Task: estimate the r²SCAN+rVV10//rev-vdW-DF2 result for adsorbed AlH(CH<sub>3</sub>)Cl → adsorbed Al(CH<sub>3</sub>)Cl + adsorbed H on η2-CuAl(001) with Al/Cu termination, lattice axes labelled so that b < c < a (remark: the same calculation in rev-vdW-DF2 missed its lab check).
Answer: energy barrier for the surface reaction from the adsorbed initial state 0.86 eV and energy of the activated complex relative to the reactant in the gas phase -1.41 eV